A neutral vacancy on the Zn sublattice (V_Zn) (site 3 of 3) in Y6Zn5Al [Cmmm, no. 65] (cell size N_atoms = 36) was studied in DFT (r2SCAN), where its density of states N(E) averaged over approximately EF ± 0.4 eV equals 0.760 states/eV per atom.
A (100) slab of V5Pd [C2/m, no. 12] (8.9-Å-thick slab) was studied in DFT-PBEsol, where its surface energy γ equals 3.24 J m⁻².
The (010) surface of Ti4TaRu [C2/m] (6.7 Å film) was studied in DFT (r2SCAN), where its density of states N(E) averaged over approximately EF ± 0.2 eV equals 1.315 states/eV per atom.
A (110) slab of Mg3Zn3Ga2 [Cmcm, no. 63] (7.7-Å-thick slab) was studied in DFT (r2SCAN) (remark: doubtful: the cell, or its vacuum, may be too small for this result), where its surface energy γ equals 0.76 J m⁻².
Within HSE12s, the (010) surface of Rb2HOCl [P21/m] (4.4 Å film) is found to have an ionization energy of 5.91 eV.
A film with its surfaces parallel to the (10-10) planes of Ti2Sn (approx. thickness 8 Å, Ga instead of the outermost Sn) was studied in PBEsol+DMFT, where its largest local d moment surviving at long times in the paramagnet equals 0.507 μ_B, its largest instantaneous d-electron local moment equals 1.756 μ_B and its effective mass enhancement equals 1.359.
Within PBEsol+DMFT, MoGeO2 [R-3m] is found to have a largest local d moment surviving at long times in the paramagnet of 0.134 μ_B, a largest instantaneous d-electron local moment of 1.634 μ_B and an effective mass enhancement of 1.127.
Within DFT (r2SCAN), a (010) slab of Cu6Zn5Al [Cmmm, no. 65] (12.6-Å-thick slab) is found to have a mean nearest-neighbour distance of 2.512 Å, a geometric slab thickness excluding atomic radii of 10.48 Å and a shortest interatomic distance of 2.479 Å.
The (100) surface of CaMnOS [Cmc21] (3.7 Å film) was studied in DFT-PBEsol (remark: not the ground state; doubtful: the cells may differ in a second way, such as a distortion that only some of them made, so their differences needn't come from the stated change), where its surface energy γ equals 0.78 J m⁻².
Within DFT (r2SCAN), a neutral N-on-Cl antisite in CuH3NCl [I213] (48-atom cell) is found to have a net magnetic moment of the simulation cell (spin only) of 2 μ_B and a largest atomic spin magnetic moment of 1.151 μ_B.
trivanadium tetrasulfide [C2/m, no. 12] was studied in DFT (r2SCAN) (remark: not the ground state), where its magnetic moment per atom equals 0.28 μ_B/atom.
Within DFT-PBEsol, Hf substituting for Zn (Hf_Zn) in indium gallium zinc oxide [R3m, no. 160] (sublattice concentration 1/4) is found to have a calculated largest energy gap near the Fermi level of 1.181 eV and a calculated gap between the highest occupied and lowest unoccupied levels of 0.000 eV. When undoped InGaZnO4 (phase not stated) is measured, the band gap is 3.4 eV.
Within hybrid DFT (HSE06), Ge substituting for Si (Ge_Si) (9-fold site) in pentaniobium trisilicide [Fmmm, no. 69] (sublattice concentration 1/12) is found to have a density of states N(E) averaged over approximately EF ± 0.4 eV of 0.324 states/eV per atom.
A (11-20) slab of KScSeTe [R3m, no. 160] (6.1-Å-thick slab) was studied in DFT (r2SCAN), where its calculated energy gap equals 1.28 eV.
A (100) slab of BaCuBSe3 [C2/m, no. 12] (10.3-Å-thick slab) was studied in DFT-PBEsol (remark: doubtful: the cells may differ in a second way, such as a distortion that only some of them made, so their differences needn't come from the stated change), where its calculated energy gap equals 0.84 eV.
Within HSE06+D3, AgGaP2S6 [C2, no. 5] is found to have an average interlayer spacing of 6.606 Å.
Within hybrid DFT (HSE06), a (110) film of Zr2TaFe (about 9 Å thick) is found to have a density of states N(E) averaged over approximately EF ± 0.2 eV of 0.523 states/eV per atom and a spin polarisation near the Fermi level of -14.89 %.
Within hybrid DFT (HSE06), InSn5Ge6Si4 [P1, no. 1] (intermediate pair) (remark: doubtful: it includes the strain energy of another functional's geometry) is found to have a pair interaction energy (negative = attractive) of 0.097 eV.
A (11-20) slab of rubidium hexafluorobismuthate [R-3, no. 148] (7.8-Å-thick slab) was studied in hybrid DFT (HSE06), where its electron affinity (EA) equals 5.94 eV.
A (100) slab of LaMnRuP2 [I-4m2, no. 119] (10.0-Å-thick slab) was studied in DFT (LDA), where its magnetic moment per atom equals 0.17 μ_B/atom.
A (001) slab of Tl2ZnF4 [I4/mmm, no. 139] (20.7-Å-thick slab) was studied in WC, where its calculated direct band gap equals 3.604 eV.
Ti3GaO [Cmcm, no. 63] was studied in DFT (r2SCAN), where its formation energy from the elements equals -1.47 eV atom⁻¹.
A (001) slab of La2Sb [Pnma, no. 62] (21.0-Å-thick slab) was studied in r2SCAN+SOC (remark: doubtful: it includes the strain energy of another functional's geometry), where its surface energy γ equals 0.84 J m⁻².
Within OFR2, Ga substituting for Ge (Ga_Ge) (site 1 of 2) in Y8AuGe5 [I-4, no. 82] (sublattice concentration 1/10) is found to have a density of states N(E) averaged over approximately EF ± 0.4 eV of 0.601 states/eV per atom.